With ωB97M-V//ωB97X-D3(BJ), we obtain for the gas-phase dissociative ionization e⁻ + InMe(acac) → InMe⁺ + acac + 2 e⁻ (acac: acetylacetonato) (remark: not checked against measurements) a thermochemical threshold energy at 0 K of 9.78 eV.
With ωB97M-V//ωB97X-D3(BJ), we obtain for the gas-phase ion-pair formation e⁻ + RhCp(C4H6) → RhCp⁻ + 1,3-C4H6⁺ + e⁻ (ligand: butadiene) (remark: not checked against measurements) a thermochemical threshold energy at 0 K of 11.31 eV.
With r2SCAN-D4//ωB97X-D3(BJ), we obtain for the gas-phase dissociative ionization e⁻ + CH2FCH=CH2 → CHFCHCH2⁺ + H + 2 e⁻ (parent molecule: 3-fluoropropene) a thermochemical threshold energy at 0 K of 11.24 eV.
With CCSD(T)//ωB97X-D3(BJ), we obtain for the gas-phase dissociative ionization e⁻ + BMe2(SMe) → BMe2 + SMe⁺ + 2 e⁻ (remark: not checked against measurements) a thermochemical threshold energy at 0 K of 13.80 eV.
Calculations on the S2⁻ + S dissociation channel of electron attachment to an isolated S3 molecule (parent molecule: trisulfur) with r2SCAN-D4//ωB97X-D3(BJ) (remark: not checked against measurements) yield a thermochemical threshold energy at 0 K of 1.15 eV.
With PBE0-D3(BJ)//ωB97X-D3(BJ), we obtain for the gas-phase ion-pair formation e⁻ + SbO2 → SbO⁺ + O⁻ + e⁻ (remark: not checked against measurements) a thermochemical threshold energy at 0 K of 9.87 eV.
Calculations on the gas-phase ion-pair formation e⁻ + TaOCl2 → TaCl2⁺ + O⁻ + e⁻ with r2SCAN-D4//ωB97X-D3(BJ) (remark: not checked against measurements) yield a thermochemical threshold energy at 0 K of 14.44 eV.
With PBE0-D3(BJ)//ωB97X-D3(BJ), we obtain for the gas-phase electron-impact dissociative ionization NiPr2 + e⁻ → CH3⁺ + CH3CHNCH(CH3)2 + 2e⁻ (parent molecule: diisopropylaminyl radical) (remark: not checked against measurements) a thermochemical threshold energy at 0 K of 10.89 eV.
Calculations on the OsO3F + F⁻ channel of DEA to gaseous OsO3F2 with PBE0-D3(BJ)//ωB97X-D3(BJ) (remark: not checked against measurements) yield a thermochemical threshold energy at 0 K of -0.29 eV.
With ωB97M-V//ωB97X-D3(BJ), we obtain for the gas-phase dissociative ionization e⁻ + ZrCl(OMe)3 → Zr(OMe)3 + Cl⁺ + 2 e⁻ (remark: not checked against measurements) a thermochemical threshold energy at 0 K of 18.18 eV.
With B2GP-PLYP-D3(BJ)//ωB97X-D3(BJ), we obtain for the gas-phase ion-pair formation e⁻ + RhCp(C2Me2)(CO) → Rh(C2Me2)(CO)⁺ + Cp⁻ + e⁻ (C2Me2: 2-butyne) (remark: not checked against measurements) a thermochemical threshold energy at 0 K of 8.73 eV.
With ωB97M-V//ωB97X-D3(BJ), we obtain for the gas-phase ion-pair formation e⁻ + CuCp(PMe3) → CuCp⁻ + PMe3⁺ + e⁻ (remark: not checked against measurements; a structure keeps a stray imaginary mode) a thermochemical threshold energy at 0 K of 9.20 eV.